{"formula": "a-InGaZnO4 (cooling rate 270 K/ps)", "case": "O atom (bonded to 1 In and 3 Zn; 3.84 Å from the defect) at interstitial H (charge +1; as a hydroxyl; nearest metals Zn at 2.5 Å, Ga at 2.6 Å, In at 2.6 Å, Zn at 2.9 Å and In at 3.1 Å)", "xc": "HSE06 on r2SCAN geometries", "remark": "such values missed their lab check; a learned potential made the glass", "quadrupole coupling C_Q of ¹⁷O [MHz]": -2.05}